First-principles data

orthorhombic MoW2O9 (Cmmm, orthorhombic), +2% equibiaxial strain in (010), other strain components zero by PET-OMAD-S (machine-learned potential) => strain energy E_s 17.32 meV/atom, direction-averaged in-plane stress σ_ip (positive for tension) 8.871 GPa
monoclinic ZnMgO2 (Cm, monoclinic), uniaxial strain ε = -2% along [100] by DFT-PBE => strain energy E_s 1.825 meV/atom, uniaxial stress (tension positive) -2.299 GPa
orthorhombic TiHfAl4O10 (Amm2, orthorhombic), +2.4% equibiaxial strain in (001), other strain components zero by MACE-MPA-0+D3(BJ) (machine-learned potential) => strain energy E_s 15.76 meV/atom, direction-averaged in-plane stress σ_ip (positive for tension) 9.255 GPa
tetragonal TiTaCN (P4/mmm, tetragonal), +5.4% shear deformation between [001] and [100] by PET-MAD-S 1.6 (machine-learned potential) => strain energy E_s 12.68 meV/atom, τ 7.272 GPa
rhombohedral In5Zn (R32, rhombohedral), +1% equibiaxial strain in (0001), other strain components zero by DFT-PBEsol (remark: doubtful) => strain energy E_s 1.280 meV/atom
LaScTa2O8 (Cm), -1.5% biaxial strain in the (001) plane by DFT-PBEsol => strain energy E_s 4.530 meV/atom, direction-averaged in-plane stress σ_ip (positive for tension) -3.663 GPa
Mn2P2O7 (P21/c), +1.6% biaxial strain in the (001) plane by MACE-MPA-0 (machine-learned potential) (remark: not the ground state) => strain energy E_s 2.638 meV/atom, direction-averaged in-plane stress σ_ip (positive for tension) 2.147 GPa
rhombohedral MoCrC2 (R-3m, rhombohedral), under biaxial strain of -2% in the (0001) plane by MACE-MPA-0 (machine-learned potential) => strain energy E_s 11.57 meV/atom, direction-averaged in-plane stress σ_ip (positive for tension) -10.04 GPa
monoclinic Pb2SiSe4 (P21/c, monoclinic), under biaxial strain of -0.75% in the (001) plane by PET-OMAD-S (machine-learned potential) => strain energy E_s 0.198 meV/atom, direction-averaged in-plane stress σ_ip (positive for tension) -0.152 GPa
rhombohedral ZrHfSnSrO6 (R3m, rhombohedral), under biaxial strain of -1% in the (0001) plane by DFT-PBE => strain energy E_s 2.657 meV/atom, direction-averaged in-plane stress σ_ip (positive for tension) -2.721 GPa
MgZnSi2N4 (P21), -3% uniaxial strain along [001] by DFT-PBE => strain energy E_s 7.952 meV/atom, uniaxial stress (tension positive) -7.915 GPa
MoWS4, 2D sheet, biaxial in-plane strain ε = +4% by PET-OMat-S (machine-learned potential) => strain energy E_s 43.55 meV/atom, average in-plane stress (tensile positive) 5.661 N/m
trigonal Ga4TeSe3 (P3m1, trigonal), uniaxial strain ε = +1% along [0001] by SevenNet-0+D3(BJ) (machine-learned potential) => strain energy E_s 0.282 meV/atom, uniaxial stress (tension positive) 0.343 GPa
trigonal Sn2K2AsSb (P3m1, trigonal), uniaxial strain ε = -2% along [1-100] by DFT-PBE => strain energy E_s 1.759 meV/atom, uniaxial stress (tension positive) -0.788 GPa
orthorhombic Ta2AsP (Imm2, orthorhombic), +1% equibiaxial strain in (001), other strain components zero by PET-OMat-S (machine-learned potential) => strain energy E_s 4.799 meV/atom, direction-averaged in-plane stress σ_ip (positive for tension) 4.488 GPa
BaZrGe2 (Pmn21), -2% uniaxial strain along [010] by MACE-MPA-0 (machine-learned potential) => strain energy E_s 2.179 meV/atom, uniaxial stress (tension positive) -1.441 GPa